- LiH (lithium hydride) [P63/mmc], carriers: holes: PBEsol, with HSE06's band energies ρ_acoustic/ρ_total for holes 25 %, HSE06 valence-band density-of-states mass 1.14 m_0
- LiSc(SO4)2 [R3]: r2SCAN+rVV10 static dielectric constant 7.6
- MoBeB [I41md]: DFT-r2SCAN net magnetic moment μ 0.00 μ_B/atom
- ZnMoO4·H2O [P-1]: DFT-r2SCAN ρ 3.85 g/cm³, signed distance to the hull of all other phases (positive above) 5 meV atom⁻¹, cohesive energy per atom 4.55 eV per atom
- Th2RhIrP2 [Imm2]: DFT-r2SCAN net magnetic moment μ 0.00 μ_B/atom
- tungsten molybdenum boride WMoB2 [Amm2]: DFT-r2SCAN net magnetic moment μ 0.00 μ_B/atom
- sodium nickel sulfide NaNi2S3 [R-3m]: r2SCAN, of the electrons alone refractive index 3.396
- calcium indium chloride CaInCl4 [C2/m]: r2SCAN+rVV10 net magnetic moment μ 0.00 μ_B/atom
- bismuth indium selenide BiInSe3 [R3m]: HSE06 with spin-orbit coupling α_R (VBM, HSE06) 1.29 eV Å, overall proportion of CBM spin polarization along one axis from HSE06 50 %, direct–fundamental bandgap difference ΔE_g in HSE06 with SOC 0.04 eV, HSE06-calculated overall uniaxial share of spin polarisation at the valence band edge 50 %, valley splitting energy at the top of the valence band with the HSE06 hybrid functional 0.000 meV
- Bi2YO4Cl [P4/mmm]: DFT (LDA) frequency of the most intense Raman mode above 50 cm⁻¹ 128 cm⁻¹, Raman scattering efficiency of the strongest peak above 50 cm⁻¹ 520.6 10⁻⁹ per cm and steradian, total Raman efficiency S_tot for shifts above 50 cm⁻¹ without LO lines 1409.2 10⁻⁹ per cm and steradian, area fraction of the most intense Raman band among all bands above 50 cm⁻¹ (excluding longitudinal modes) 37 %, maximum zone-center phonon frequency without the nonanalytic correction 549 cm⁻¹
- Pt2CdZn [P4/mmm]: phonons alone in PBEsol, at 300 K electron mean free path at 300 K 26.8 nm
- potassium lithium aluminum telluride KLiAl2Te4 [I-4]: DFT-r2SCAN ρ 3.75 g/cm³, signed distance to the hull of all other phases (positive above) 76 meV atom⁻¹, cohesive energy per atom 3.17 eV per atom
- calcium nitride CaN8 [P4/mmm]: DFT-r2SCAN net magnetic moment μ 0.00 μ_B/atom
- PtGe (platinum monogermanide) [P63/mmc]: PBEsol, harmonic lowest zone-centre optic phonon wavenumber calculated with PBEsol (negative when imaginary) 51 cm⁻¹, PBEsol wavenumber of the highest mode at q = 0 with no LO-TO correction 208 cm⁻¹, minimum phonon wavenumber over wave vectors that double the unit cell (DFT-PBEsol, negative when imaginary) -38 cm⁻¹, GGA-PBEsol frequency of the leading phonon instability (negative, 0 if absent) -38 cm⁻¹, PBEsol highest phonon frequency ω_max 229 cm⁻¹
- strontium vanadium nitride Sr2VN3 [C2/c]: DFT-HSE06 theoretical bandgap 2.55 eV
- AlYGeO5 [Pbam]: DFT-r2SCAN theoretical bandgap 4.83 eV
- SbSeBr (antimony selenobromide) [P3m1]: r2SCAN+rVV10 with independent particles and r2SCAN+rVV10's gap high-frequency dielectric constant ε_∞ in the independent-particle approximation 10.86, spread of the absorption onset energy E_onset between polarisations 0.12 eV
- actinium magnesium tin hydride AcMgSnH [P3m1]: DFT-HSE06 theoretical minimum direct band gap 0.98 eV
- rubidium potassium platinum germanide RbK2PtGe4 [Pmmn]: r2SCAN+rVV10 ρ 4.59 g/cm³, signed distance to the hull of all other phases (positive above) 36 meV atom⁻¹, cohesive energy per atom 3.43 eV per atom, electronic density of states at the Fermi level N(E_F) 0.19 per eV per atom
- CsHBr2 [R-3m]: DFT-r2SCAN theoretical bandgap 4.75 eV
- palladium silver hydride Pd2AgH2 [P-3m1]: DFT-r2SCAN enthalpy of formation -0.07 eV per atom
- ICl3 (iodine trichloride) [P-1]: DFT-HSE06 theoretical bandgap 2.67 eV
- lithium calcium antimonide LiCaSb [P63/mmc]: DFT-r2SCAN ρ 3.77 g/cm³, cohesive energy per atom 3.15 eV per atom
- ThKP3O10 [P212121]: DFT-r2SCAN ρ 4.10 g/cm³, signed distance to the hull of all other phases (positive above) -7 meV atom⁻¹, cohesive energy per atom 5.85 eV per atom